Calculated properties

formula & symmetry & functional & E$_{form}$ [eV per atom] \\
\hline
MnNi2Pd3 & P-3m1 & r2SCAN meta-GGA & -0.16 \\